Calculated properties

Sc(CH3C(O)CHC(CH2)O)(acac) adsorbed on Sc/Si-terminated ScSi(010) (axes c < a < b), acac: acetylacetonate
functional: RPBE//rev-vdW-DF2
remark: the same calculation in rev-vdW-DF2 missed its lab check
ΔE<sub>form</sub> (ref. Sc(s), CH<sub>4</sub>(g), H<sub>2</sub>O(g), H<sub>2</sub>(g)): 5.74 eV